Mn-Pd compound Mn₇Pd₉ in I4/mmm by DFT (PBEsol) → minority-spin electron-phonon coupling constant λ 0.059, transport EPC parameter in the minority spin channel 0.066